Calculated properties

[HSE] MgO in Fm-3m, Sc on Mg's site next to a vacancy of O, charge 0, spin 1/2, about C2v symmetry, nucleus: Mg with 5 O at 2.07 to 2.14 Å, 2.93 Å from the atom with the most spin, mean of 2 alike: ²⁵Mg quadrupolar coupling constant C_Q = -3.34 MHz, quadrupole asymmetry parameter = 0.10, spin density integrated over the atom's Voronoi cell = 0.079 electrons, s-orbital spin population in the atom's PAW sphere = 0.009 electrons, N_p↑ − N_p↓ in the atom's PAW sphere = 0.008 electrons, N_d↑ − N_d↓ in the atom's PAW sphere = 0.003 electrons